Simulation summary

* hydroxylated monoclinic HfO2 (-111) facet with 2.3 terminal OH and 2.3 μ-OH groups per nm², Hf atom (in C8H18HfO2; bonded to 2 O, and to 3 O of the surface) of the adsorbed product of the step O-H* + O-Hf(OtBu)3* → (O)2Hf(OtBu)2* + tBuOH (earlier: Hf(OtBu)4 binds at O-H and loses OtBu as tBuOH), coverage 0.76 per nm²: PBEsol ΔSCF on r2SCAN+rVV10 geometries (remark: not checked against measurements; the product may have lower forms; less sure for a transition metal in a compound) core-level Hf 4f7/2 binding-energy shift (relative to Hf bonded to 4 O in gaseous Hf(OtBu)4) -0.11 eV